According to PET-OMat-S (machine-learned potential), the Ti3CN2 (001) surface (Immm) (4.5-Å-thick slab) has a surface energy per unit area of 2.75 J m-2.
At the DFT-r2SCAN level, the Ga2NP (11-20) surface (P3m1) (5.3-Å-thick slab) shows an ionization potential of 5.61 eV.
According to DFT-PBE, the Sr2AuC (001) surface (Cmcm) (7.5-Å-thick slab) has a density of states within about 0.2 eV of the Fermi energy of 1.328 states/eV per atom.
According to DFT-PBE, Ge substituting for Ga (site 2 of 2) in beta-Ga2Se3 (1 out of 12) has a lattice constant a of 6.829 Å, a b lattice parameter of 12.04 Å, a c of 6.832 Å, a mean dopant–neighbour distance over the 4 closest atoms of 2.578 Å and a volume change per atom of 0.985 %.
At the SevenNet-l3i5 (machine-learned potential) level, Cs6Cu2SO (P-3m1) shows a compression modulus of 4 GPa.
According to DFT-PBE, Hf3Nb5C5N3 (Amm2) (remark: doubtful: the cell and its end members may not have kept one structure) has an excess enthalpy over a mechanical mixture of Amm2 Hf3Nb5N8 and Amm2 Hf3Nb5C8 of -35.32 meV atom⁻¹.
At the DFT-PBEsol level, the TiNbGe2Si2 (100) surface (C2) (4.3-Å-thick slab) shows an average nearest-neighbor distance of 2.589 Å, a film thickness (nucleus to nucleus) of 3.027 Å and a shortest interatomic distance of 2.568 Å.
At the DFT-PBEsol level, the Ta2NbC3 (10-10) surface (P-3m1) (10.9-Å-thick slab) shows a density of states within about 0.2 eV of the Fermi energy of 0.409 states/eV per atom.
At the HSEsol level, a (0001) film of AgCu3O2 (about 12 Å thick (on the ordered crystal's own axes)) shows a computed VBM–CBM gap of 2.02 eV.
In the lab, bulk Ga2O3 (β, C2/m) shows an optical gap of 4.7 eV (single crystal, (001) face, UV transmission). According to rev-vdW-DF2, the β-Ga2O3 (001) surface (5.6-Å-thick slab) has a computed VBM–CBM gap of 1.53 eV.
According to SCAN, Cd substituting for Cu in CuAlTe2 (R-3m) (1 out of 7) (remark: doubtful: it includes the strain energy of another functional's geometry) has a substitution energy of -0.52 eV.
At the PBE+D3(BJ) level, a 2D slab of VSn2SSe5 (Cm) (2 monolayers) shows a density of states within about 0.2 eV of the Fermi energy of 0.289 states/eV per atom.
According to DFT-PBE, O substituting for N (site 3 of 4) in alpha-Si3N4 (1 out of 16) has a lattice constant a of 7.832 Å, a c of 5.711 Å, a mean dopant–neighbour distance over the 3 closest atoms of 1.920 Å and a volume change per atom of 1.376 %.
At the DFT-PBE level, I substituting for S (4-fold site) in Co9S8 (I4/mmm) (1 in 16) shows a density of states within about 0.4 eV of the Fermi energy of 0.497 states/eV per atom.
According to HSE03, the (11-20) surface of B2NP (R3m) (8.7 Å film) has an electron affinity χ of 4.26 eV.
Experiment gives AlSb (zincblende, F-43m) a band gap of 1.58 eV (300 K). According to HSE06+D3(BJ), AlSb (P3m1) has a computed maximum bandgap in the neighbourhood of the Fermi energy of 1.661 eV and a computed electronic gap between occupied and empty levels of 1.661 eV.